Calculated properties

Task: estimate the r²SCAN+rVV10 result for NH4GeCl3 in No. 33.
Answer: magnetic moment per atom 0.00 Bohr magnetons per atom

Q: What does r²SCAN+D4 give for HfPo2 in No. 71?
A: The magnetic moment per atom is 0.00 Bohr magnetons per atom.

Q: What does r²SCANh give for CsPdSe in No. 14?
A: The magnetic moment per atom is 0.00 Bohr magnetons per atom.

Q: What does r²SCAN give for CaY3Al8 in No. 160?
A: The magnetic moment per atom is 0.00 Bohr magnetons per atom.

Task: estimate the r²SCAN result for LuNi4Sn in F-43m.
Answer: magnetic moment per atom 0.00 Bohr magnetons per atom

Task: estimate the r²SCAN result for Ti4Hg2InC3 in P3m1.
Answer: magnetic moment per atom 0.00 Bohr magnetons per atom

Task: estimate the r²SCANh result for KGe2N3 in No. 36.
Answer: magnetic moment per atom 0.00 Bohr magnetons per atom

Q: What does r²SCAN give for LiHf2N3 in No. 164?
A: The magnetic moment per atom is 0.00 Bohr magnetons per atom.

Q: What does PBEsol give for PdHf2Te2 in No. 139?
A: The magnetic moment per atom is 0.00 Bohr magnetons per atom.

Q: What does r²SCAN+D4 give for LiSbS2 in No. 148?
A: The magnetic moment per atom is 0.00 Bohr magnetons per atom.

Task: estimate the r²SCAN result for ordered W0.5Mo0.5S2 in No. 62.
Answer: magnetic moment per atom 0.00 Bohr magnetons per atom

Task: estimate the r²SCAN+rVV10 result for RbKNa2Bi2Si2O7(CO3)2 in No. 1.
Answer: magnetic moment per atom 0.00 Bohr magnetons per atom

Q: What does HSE06 give for NiAs2O6 in No. 136?
A: The magnetic moment per atom is 0.00 Bohr magnetons per atom.

Task: estimate the r²SCAN result for Ca4SiTe2 in No. 9.
Answer: magnetic moment per atom 0.00 Bohr magnetons per atom

Task: estimate the r²SCAN result for Ba7PbO8 in No. 160.
Answer: magnetic moment per atom 0.00 Bohr magnetons per atom

Q: What does PBEsol give for CaPb2Bi2 in No. 166?
A: The magnetic moment per atom is 0.00 Bohr magnetons per atom.